First-principles data

[DD-r2SCANH with spin-orbit coupling] CdCu₂SSiTe₃ (space group Cm): DD-r²SCANH direct–fundamental gap difference E_g,dir − E_g = 0.03 eV
[DD-r2SCANH with spin-orbit coupling] Ga₂O₇Si₂ (space group C2/c): DD-r²SCANH direct–fundamental gap difference E_g,dir − E_g = 0.00 eV
[DD-r2SCANH with spin-orbit coupling] Li2SrSiO4 (space group I-42m): DD-r²SCANH direct–fundamental gap difference E_g,dir − E_g = 0.46 eV
[DD-r2SCANH with spin-orbit coupling] defect chalcopyrite HgGa2Se4 (space group I-4): DD-r²SCANH direct–fundamental gap difference E_g,dir − E_g = 0.00 eV
[DD-r2SCANH with spin-orbit coupling] LiBaScS3 (space group Cmcm): DD-r²SCANH direct–fundamental gap difference E_g,dir − E_g = 0.26 eV
[DD-r2SCANH with spin-orbit coupling] monoclinic lutetium(III) oxide (space group C2/m): DD-r²SCANH direct–fundamental gap difference E_g,dir − E_g = 0.03 eV
[DD-r2SCANH with spin-orbit coupling] chalcopyrite magnesium germanium diphosphide: DD-r²SCANH direct–fundamental gap difference E_g,dir − E_g = 0.00 eV
[DD-r2SCANH] Ho2Sn2O7 (space group Fd-3m) (remark: 4f levels left out): DD-r²SCANH direct–fundamental gap difference E_g,dir − E_g = 0.00 eV
[DD-r2SCANH with spin-orbit coupling] AgPSr (space group P6₃/mmc): DD-r²SCANH direct–fundamental gap difference E_g,dir − E_g = 0.00 eV
[DD-r2SCANH] KMgH₃ (potassium magnesium hydride) (space group Pm-3m): DD-r²SCANH direct–fundamental gap difference E_g,dir − E_g = 2.36 eV
[DD-r2SCANH with spin-orbit coupling] columbite calcium metaniobate: DD-r²SCANH direct–fundamental gap difference E_g,dir − E_g = 0.08 eV
[DD-r2SCANH with spin-orbit coupling] BaN₂Ti (space group P4/nmm): DD-r²SCANH direct–fundamental gap difference E_g,dir − E_g = 0.19 eV
[DD-r2SCANH with spin-orbit coupling] Te2O5 (space group P21): DD-r²SCANH direct–fundamental gap difference E_g,dir − E_g = 0.22 eV
[DD-r2SCANH] VBO4 (space group I-4): DD-r²SCANH direct–fundamental gap difference E_g,dir − E_g = 0.00 eV
[DD-r2SCANH with spin-orbit coupling] BiO₄Y (space group P2/c): DD-r²SCANH direct–fundamental gap difference E_g,dir − E_g = 0.06 eV
[DD-r2SCANH with spin-orbit coupling] OPb₂Se (space group C2/c): DD-r²SCANH direct–fundamental gap difference E_g,dir − E_g = 0.18 eV
[DD-r2SCANH with spin-orbit coupling] O₆PbTi₂ (space group Pbcn): DD-r²SCANH direct–fundamental gap difference E_g,dir − E_g = 0.09 eV
[DD-r2SCANH with spin-orbit coupling] Ca₂Na₂O₆Te (space group C2/m): DD-r²SCANH direct–fundamental gap difference E_g,dir − E_g = 0.16 eV
[DD-r2SCANH with spin-orbit coupling] AgZnGaTe3 (space group I-42d): DD-r²SCANH direct–fundamental gap difference E_g,dir − E_g = 0.00 eV
[DD-r2SCANH with spin-orbit coupling] chalcopyrite As₂BeGe: DD-r²SCANH direct–fundamental gap difference E_g,dir − E_g = 0.45 eV
[DD-r2SCANH with spin-orbit coupling] BBaF₂GaO₃ (space group P6₃/m): DD-r²SCANH direct–fundamental gap difference E_g,dir − E_g = 0.39 eV
[DD-r2SCANH with spin-orbit coupling] zinc orthosilicate-II: DD-r²SCANH direct–fundamental gap difference E_g,dir − E_g = 0.06 eV
[DD-r2SCANH with spin-orbit coupling] Cu₂O₇Sr₄ (space group Cmmm): DD-r²SCANH direct–fundamental gap difference E_g,dir − E_g = 0.16 eV
[DD-r2SCANH with spin-orbit coupling] Ga2TeS2 (space group I41md): DD-r²SCANH direct–fundamental gap difference E_g,dir − E_g = 0.04 eV
[DD-r2SCANH] FNa₅Nd₄O₁₆Si₄ (space group I-4) (remark: 4f levels left out): DD-r²SCANH direct–fundamental gap difference E_g,dir − E_g = 0.03 eV
[DD-r2SCANH with spin-orbit coupling] MgO₄SnZn (space group P4₁22): DD-r²SCANH direct–fundamental gap difference E_g,dir − E_g = 0.17 eV
[DD-r2SCANH with spin-orbit coupling] Bi₄CaO₉ (space group P2/c): DD-r²SCANH direct–fundamental gap difference E_g,dir − E_g = 0.21 eV
[DD-r2SCANH with spin-orbit coupling] half-Heusler ZrNiSn (space group F-43m): DD-r²SCANH direct–fundamental gap difference E_g,dir − E_g = 0.47 eV
[DD-r2SCANH with spin-orbit coupling] imiterite (Ag₂HgS₂): DD-r²SCANH direct–fundamental gap difference E_g,dir − E_g = 0.00 eV
[DD-r2SCANH] Al₃N₄Sc (space group Cm): DD-r²SCANH direct–fundamental gap difference E_g,dir − E_g = 0.07 eV
[DD-r2SCANH with spin-orbit coupling] YSGG (yttrium scandium gallium garnet): DD-r²SCANH direct–fundamental gap difference E_g,dir − E_g = 0.00 eV
[DD-r2SCANH with spin-orbit coupling] Al₂HgTe₄ (space group I-4): DD-r²SCANH direct–fundamental gap difference E_g,dir − E_g = 0.00 eV